r2SCAN+rVV10 gives the reaction O-H* + HfCp(NMe2)3 → O-Hf(NMe2)3* + CpH (HfCp(NMe2)3 = (cyclopentadienyl)tris(dimethylamido)hafnium) on amorphous HfO2 with 6.7 OH per 100 Å² of surface (slab cell with a surface area of 1.19 nm²) (remark: this method missed its lab check on barriers; a higher saddle may lie on the way; crowded by its periodic images; one patch of a glass that a learned potential made; other bonds change too) a transition-state energy relative to the separated reactants of -0.60 eV.
rev-vdW-DF2//r2SCAN+rVV10 gives the reaction [C4H9S]* + TiCl4 → Cl* + [C4H9S]TiCl3 at a full inhibitor layer of butanethiol (bound by BuSH → C4H9S* + ½ H2; 5.7 per nm²), less one molecule per cell, on bare Ru(0001) (1.57 nm² cell) (remark: not checked against measurements; from a constrained structure, not a true saddle; the products lie above the transition state; the top may be a constrained point on the way into the layer) a transition-state energy relative to the separated reactants of -0.01 eV.
r2SCAN+rVV10 predicts that the reaction C-H* + RuO4 → C-(RuO4·H)* at a full inhibitor layer of (dimethylamino)trimethylsilane (bound by SiMe3(NMe2) + H* → SiC3H9* + C2H7N; 0.7 per nm²) on methyl-terminated amorphous SiO2 with residual OH (2.8 Si-CH3 and 1.4 OH per nm²), a model of SiOCH (slab cell with a surface area of 1.45 nm²) (remark: not checked against measurements; one patch of a glass that a learned potential made; the slab may have a lower form) has a transition-state energy relative to the separated reactants of 0.78 eV, a reaction barrier from the adsorbed state of 1.38 eV, a ΔE‡ shift of the TS level by the inhibitor (inhibited − uninhibited, best site on each) of 0.00 eV and a final-state energy with products adsorbed, relative to reactants at infinite separation of -0.91 eV.
r2SCAN+rVV10 predicts that the reaction Mo(C6H6)2 → Mo(C6H6)* + C6H6 at a full inhibitor layer of acetic acid (bound by AcOH + OH* → C2H3O2* + H2O; 5.4 per nm²) on amorphous Al2O3 with 7.2 OH per 100 Å² of surface (slab cell with a surface area of 1.11 nm²) (remark: not checked against measurements; a structure isn't fully relaxed; from a constrained structure, not a true saddle; one patch of a glass that a learned potential made; the reference layer relaxed to a lower form; the slab has a lower form; the true top may be higher) has a transition-state energy relative to the separated reactants of 3.35 eV and a ΔE‡ shift of the TS level by the inhibitor (inhibited − uninhibited, best site on each) of 2.44 eV.
optB88-vdW//r2SCAN+rVV10 predicts that the reaction HfCl4 → HfCl3* + Cl* at a full inhibitor layer of CF3COOH (bound by CF3COOH → C2OF3* + O* + ½ H2; 3.4 per nm²), less one molecule per cell, on clean tungsten (110) surface (slab cell with a surface area of 1.48 nm²) (remark: not checked against measurements; an unconfirmed saddle) has a transition-state energy relative to the separated reactants of -1.55 eV and a ΔE‡ shift of the TS level by the inhibitor (inhibited − uninhibited, best site on each) of 0.90 eV.
r2SCAN+rVV10 predicts that the reaction B-N + H2O → B-OH + H-N of one molecule with one B-N bond in amorphous SiBCN containing 8 atomic percent hydrogen (modeled as Si28B24N54C8H10) (for one 1.51 Å bond taken as typical, between an attacked B with 2 N and 1 C nearest neighbours and a leaving N with 1 B and 2 Si at 124° and 140° to the bond) (remark: barely checked against measurements; the glass is a bond-switching model; this glass's gap and easiest reactions may be those of defects; probably about 0.2 eV too low, to judge by coupled cluster on molecules) has an energy of the activated complex relative to the free gas and the bare glass of 0.86 eV and a barrier height from the molecule's lowest-energy configuration adjacent to the bond of 1.43 eV.
RPBE//r2SCAN+rVV10 gives the etch step (*N)2SiF2 + HF(g) + iPrOH(g) → (*N)SiF3 + *NH + CH3(CH(CH3)(OH))(g) (HF breaking the Si-N back bond, with iPrOH as the proton's relay; once the site has reacted with 1 HF; the site also has a dative bond to *NH2) on β-Si3N4(0001) surface with 6.0 NH2 groups and 6.0 NH groups per nm² (1.50 nm² slab model) (remark: r2SCAN+rVV10 missed its lab check on barriers; a lower path may exist) a transition-state energy relative to the separated reactants of 1.12 eV and a reverse barrier height measured from the adsorbed product state of 0.80 eV.
HSE06-D3(BJ)//r2SCAN+rVV10 predicts that the reaction N-H* + MoO2Br2 → N-MoO2Br* + HBr on AlN(0001), with NH2 on three in four of the top Al atoms and NH3 on the rest (1.00 nm² cell) (remark: r2SCAN+rVV10 missed its lab check on barriers; the polar slab has an unscreened field) has a transition-state energy relative to the separated reactants of -0.42 eV.
optB88-vdW//r2SCAN+rVV10 predicts that the reaction Ru(PhEt)(Et-chd) → C16H21Ru* + H* (by C-H scission; Ru(PhEt)(Et-chd) = (1-ethyl-1,4-cyclohexadiene)(ethylbenzene)ruthenium) on clean molybdenum (110) surface (slab cell with a surface area of 1.12 nm²) (remark: r2SCAN+rVV10 missed its lab check on barriers; crowded by its periodic images) has a transition-state energy relative to the separated reactants of -3.71 eV.
rev-vdW-DF2//r2SCAN+rVV10 predicts that the reaction Mo(NMe2)4 → C8H23MoN4* + H* (by C-H scission, on the surface's metal atoms; Mo(NMe2)4 = tetrakis(dimethylamido)molybdenum) at a full inhibitor layer of butanethiol (bound by BuSH → C4H9S* + ½ H2; 5.6 per nm²), less one molecule per cell, on pristine TiN(100) (slab cell with a surface area of 1.78 nm²) (remark: not checked against measurements; from a constrained structure, not a true saddle; the inhibitors move aside, over an unknown barrier; the reference layer relaxed to a lower form) has a transition-state energy relative to the separated reactants of 3.50 eV and a ΔE‡ shift of the TS level by the inhibitor (inhibited − uninhibited, best site on each) of 5.94 eV.
optB88-vdW//r2SCAN+rVV10 predicts that the reaction AlMe3 → AlMe2* + Me* (AlMe3 = trimethylaluminium) at a full inhibitor layer of butanethiol (bound by BuSH → C4H9S* + ½ H2; 6.1 per nm²), less one molecule per cell, on clean copper (111) surface (slab cell with a surface area of 1.48 nm²) (remark: not checked against measurements; from a constrained structure, not a true saddle; the top may be a constrained point on the way into the layer) has a transition-state energy relative to the separated reactants of 0.11 eV, a reaction barrier from the adsorbed state of 0.69 eV and a ΔE‡ shift of the TS level by the inhibitor (inhibited − uninhibited, best site on each) of 0.66 eV.
optB88-vdW//r2SCAN+rVV10 gives the reaction O-H* + Ru(EtCp)2 → O-Ru(EtCp)* + EtCpH (Ru(EtCp)2 = bis(ethylcyclopentadienyl)ruthenium) at a full inhibitor layer of aniline (bound by aniline + OH* → C6H6N* + H2O; 2.3 per nm²), less one molecule per cell, on hydroxylated m-ZrO2(-111) with 4.5 bridging OH/nm² (slab cell with a surface area of 1.33 nm²) (remark: not checked against measurements; an unconfirmed saddle) a transition-state energy relative to the separated reactants of 0.82 eV, a reaction barrier from the adsorbed state of 2.29 eV and a ΔE‡ shift of the TS level by the inhibitor (inhibited − uninhibited, best site on each) of 0.29 eV.
r2SCAN+rVV10 gives the reaction O-H* + Ru(EtCp)2 → O-Ru(EtCp)* + EtCpH (Ru(EtCp)2 = bis(ethylcyclopentadienyl)ruthenium) at a full inhibitor layer of ethanol (bound by EtOH + OH* → C2H5O* + H2O; 4.1 per nm²), less one molecule per cell, on amorphous TiO2 with 4.1 OH per 100 Å² of surface (slab cell with a surface area of 1.46 nm²) (remark: not checked against measurements; an unconfirmed saddle; one patch of a glass that a learned potential made) a transition-state energy relative to the separated reactants of 1.48 eV, a reaction barrier from the adsorbed state of 2.27 eV and a ΔE‡ shift of the TS level by the inhibitor (inhibited − uninhibited, best site on each) of 1.08 eV.